{"compound": "amorphous InGaZnO4 (cooled at 270 K/ps)", "system": "Zn atom (neighbours O at 1.97, 2.01, 2.06 and 2.08 Å; nearest metal Ga at 2.84 Å; 2.54 Å from the defect) at an O vacancy (charge +2; the missing O was bonded to 2 In and 2 Zn; nearest metals In at 2.4 Å, Zn at 2.4 Å, In at 2.4 Å, Zn at 2.5 Å and Zn at 3.2 Å)", "method": "HSE06 ΔSCF on r²SCAN geometries", "remark": "not checked against measurements; a learned potential made the glass; without the cell's charged background, about 0.2 eV higher per unit of positive charge", "EB(Zn 2p) − ⟨EB(Zn 2p, defect-free film)⟩ [eV]": 0.83}